Simulation summary

formula	symmetry	theory	result
Ge5F12	P2_1/c	DFT-r2SCAN	bulk modulus 15 GPa
Ti8O13	R-3	r²SCAN+U	density 3.88 g/cm³; energy above competing phases 36 meV/atom
SrLu2O4	Pnma	DFT-r2SCAN	volume 14.0 Å³/atom
GeSiS4	I-4	DFT-r2SCAN	volume 23.3 Å³/atom
TaZn3	Pm-3m	DFT-PBEsol	volume 14.5 Å³/atom
PbCd7Zn8Se8S8	P1	DFT-r2SCAN	net moment 0.00 μB/atom
ZrOsAs	Pnma	DFT-r2SCAN	net moment 0.00 μB/atom
orthorhombic KSCN	-	DFT-HSE06	computed band gap 5.21 eV